We ran HSEsol on a two-dimensional (2D) nanosheet of TiAsI (P3m1) (1-layer) (remark: doubtful) and found that its IP is 6.13 eV.
We ran hybrid DFT (HSE06) on In2AlSb2As(11-20) (P3m1) (8.9 Å thick) and found that its IP is 5.17 eV.
When cubic SnTe(001) (15.7 Å thick) is calculated with DFT (LDA), the IP is 4.43 eV.
When the (010) surface of TaNbAsP (Imm2) (3.4 Å film) is calculated with DFT (r2SCAN), the IP is 4.99 eV.